First-principles data

We ran HSE on a near-interface V_Ga at the Al2O3/In0.5Ga0.5As(001) interface, As-terminated (8.4 Å deep in In0.5Ga0.5As at the lower interface 2, As-terminated In0.5Ga0.5As(001)/Al2O3, 4 As neighbours) (remark: one site in one model; this method missed its lab check) and found that its A_iso(75As) of the atom with the highest spin population, q = -2 is 388.0 MHz.